Computed values

α-cristobalite SiO2(101) surface with 4.9 single silanol groups/nm², reaction O-BCl2* + H2 → O-BHCl* + HCl (co-reactant's ligand exchange; following O-H* + BCl3 → O-BCl2* + HCl; the grafted B is bonded to one O of the surface), lateral cell size 1.63 nm² / RPBE//r2SCAN+rVV10 (remark: r2SCAN+rVV10 missed its lab check on barriers) / activation energy from the adsorbed state: 1.48 eV / transition-state energy relative to the separated reactants: 1.53 eV / reverse barrier from the adsorbed products: 1.21 eV / overall activation energy (maximum energy increase from any state to any later state, including desorption): 1.53 eV